crystal; system; theory; remark; Al 2p3/2 core-level shift with respect to the substrate line [eV]
Al2O3 (amorphous, 7.2 surface F per nm²); "surface Al atom (bonded to F and 4 O, and to F of the adsorbate; 3.5 Å below the adsorbate-free surface's top heavy atom) beside reacted NF3 (split into NO (with O from the slab, with no bond to the surface) and 3 × F (on Al)), surface coverage 0.90 nm⁻²"; HSE06 ΔSCF on r²SCAN+rVV10 geometries; "its lab check passed, but had no case like this; one small patch, and a learned potential made the glass; the surface is metastable, as it has a lower form; other products may be lower"; 0.47